First-principles data

crystal & symmetry & method & E_f [eV per atom] \\
\hline
Pt₄Ni₃ & Cm, monoclinic & PBEsol & -0.03 \\